First-principles data

| Compound | Symmetry | Theory | Remark | Result |
|---|---|---|---|---|
| Ni2AuAg | Fm-3m | LAK | - | volume 15.0 Å^3/atom |
| LaAlTa2O8 | Imm2 | GGA-PBEsol | - | computed smallest direct gap 3.185 eV |
| ScZr4Cd | Cmmm | HSE | doubtful: it relaxed to a cell whose proportions differ from the given one's by over 8% | computed E_gap 0.00 eV |
| Mg2BeHg3Se3Te3 | Cm | HISS | - | volume 28.6 Å^3/atom |